Simulation summary

Within hybrid DFT (HSE06), the (Al(Si) + Au(Si)) complex in Si (charge +1, spin 1/2, about Cs symmetry, nucleus: Si with 4 Si at 2.35 to 2.36 Å, 3.77 Å from the atom with the most spin) (remark: the isotropic part lacks core polarization) is found to have a principal ²⁹Si hyperfine value (smallest in size) of -5.95 MHz, a principal ²⁹Si hyperfine value (middle in size) of -6.14 MHz and a principal ²⁹Si hyperfine value (largest in size) of -15.8 MHz.